Simulation summary

amorphous InGaZnO4 of low density (4.75 g/cm³), In atom (neighbours O at 2.04, 2.06, 2.13, 2.18 and 2.31 Å; nearest metal Ga at 2.92 Å; 4.5 Å from the defect) at an O vacancy (charge +1; the missing O was bonded to 1 In and 3 Zn; nearest metals In at 2.1 Å, Zn at 2.1 Å, Zn at 2.4 Å, Zn at 3.0 Å and Zn at 3.1 Å) / LAK on r²SCAN geometries (remark: not checked against measurements; a learned potential made the glass; it may ionize in a larger cell; the isotropic part lacks core polarization; this form is never the stable one in HSE06) / Fermi contact term for ¹¹⁵In: 217 MHz / ¹¹⁵In hyperfine coupling tensor principal component (smallest in magnitude): 214 MHz / ¹¹⁵In hyperfine coupling tensor principal component (intermediate in magnitude): 214 MHz / principal value of A(¹¹⁵In) with the largest magnitude: 224 MHz